r²SCAN gives the (0001) face of Ba₂Mg(BO₃)₂ (space group R-3m, No. 166) (outermost layer Ba, subsurface BO₃) a specific surface energy of 0.44 J m⁻². r²SCAN gives the (10-11) surface of PuGa2 (space group P6/mmm) (ending in Ga over Pu) a specific surface energy of 0.97 J m⁻². r²SCAN gives the (110) face of UPd₂Ga (space group Pnma, No. 62) (outermost layer PdGa, subsurface UPd) a specific surface energy of 1.27 J m⁻². r²SCAN gives the (111) face of L12 ScRh₃ (outermost layer ScRh₃, subsurface ScRh₃) a specific surface energy of 1.99 J m⁻². r²SCAN predicts that the (11-20) face of MgHfO₃ (space group R3c, No. 161) (outermost layer a half-occupied layer of O, subsurface O, a half-occupied layer of O and Mg₂Hf₂) has a specific surface energy of 1.85 J m⁻². r²SCAN+rVV10 predicts that the (112) face of CaBiS₂F (space group P4/nmm, No. 129) (outermost layer S (out of CaS), subsurface Bi, a half-occupied layer of F, S, Ca (out of CaS) and CaS) has a specific surface energy of 0.62 J m⁻². r²SCAN predicts that the (10-14) face of KScO₂ (space group R-3m, No. 166) (outermost layer O, subsurface KSc) has a specific surface energy of 0.62 J m⁻². r²SCAN gives the (10-2) face of Y₂OS₂ (space group P2₁/c, No. 14) (outermost layer S, subsurface Y) a specific surface energy of 0.80 J m⁻². r²SCAN gives the (121) face of Nb₅Mn₄P₄ (space group I4/m, No. 87) (outermost layer Mn, subsurface P and Mn) a specific surface energy of 2.07 J m⁻². r²SCAN gives the (001) surface of SrMgP3O2N5 (space group P21/c) (ending in P over 2 N) a specific surface energy of 1.50 J m⁻². r²SCAN predicts that the (111) face of L12 ScPt₃ (outermost layer ScPt₃, subsurface ScPt₃) has a specific surface energy of 1.97 J m⁻². r²SCAN predicts that the (010) face of Sr₂AgAuO₄ (space group C2/m, No. 12) (outermost layer a half-occupied layer of Sr, subsurface O) has a specific surface energy of 1.24 J m⁻². r²SCAN predicts that the (111) face of Pt₂CuIn (space group P4/mmm, No. 123) (outermost layer Pt₂CuIn, subsurface Pt₂CuIn) has a specific surface energy of 1.34 J m⁻². r²SCAN gives the (010) surface of Ba5Mg2 (space group Ibam) (ending in Ba over Mg) a specific surface energy of 0.42 J m⁻². r²SCAN gives the (10-11) face of Nb₂PtGa₃ (space group P6₃/mmc, No. 194) (outermost layer a half-occupied layer of Pt, subsurface 2 Ga) a specific surface energy of 1.87 J m⁻². r²SCAN predicts that the (101) face of Hf₂Pt₃ (space group I4/mmm, No. 139) (outermost layer a half-occupied layer of Pt, subsurface Pt and Hf) has a specific surface energy of 2.19 J m⁻². r²SCAN predicts that the (100) surface of BaTaF7 (space group Pa-3) (ending in F over F, F (out of TaF), F, Ta (out of TaF) and F) has a specific surface energy of 0.46 J m⁻². r²SCAN gives the (011) surface of MgRh6Al5 (space group Immm) (ending in half a plane of Mg over Rh) a specific surface energy of 2.45 J m⁻². r²SCAN gives the (10-1) surface of NiPdSi2 (space group P21/m) (ending in Si over Si and NiPd) a specific surface energy of 1.66 J m⁻². r²SCAN predicts that the (100) surface of ZrV2Ga4 (space group I4/mmm) (ending in 2 Ga over ZrV2) has a specific surface energy of 1.92 J m⁻². r²SCAN predicts that the (110) surface of AgBS2 (space group I-42d) (ending in S over AgB) has a specific surface energy of 0.21 J m⁻². r²SCAN+rVV10 predicts that the (010) face of Ba₂GeP₂ (space group P2₁/c, No. 14) (outermost layer Ba, subsurface Ba and 2 P) has a specific surface energy of 0.78 J m⁻². r²SCAN gives the (20-1) face of Dy₄B₄O₁₁F₂ (space group C2/c, No. 15) (outermost layer BO (out of BOF), subsurface F (out of BOF), O, O, O, B, DyO, Dy₂O, DyO, B, O, O, O, BOF, BOF and O) a specific surface energy of 1.14 J m⁻². r²SCAN predicts that the (111) face of L12 Fe₃Al (outermost layer Fe₃Al, subsurface Fe₃Al) has a specific surface energy of 2.20 J m⁻².